{"formula": "regular O atom (as a self-trapping site) near the interface of amorphous HfO2 on amorphous SiO2", "case": "site in the amorphous HfO2 film, 4.6 Å off interface 2, CN = 2 (Hf)", "xc": "TASK", "remark": "one site in one model; a metastable level in HSE06; the glass itself may hold the carrier; the defect moves or rebonds away from this site; not converged with the cell's size; the same calculation in HSE06 missed its lab check", "+3/+2 trap level above the valence band edge of amorphous HfO2 [eV]": 0.33, "+2/+1 trap level above the valence band edge of amorphous HfO2 [eV]": 0.67}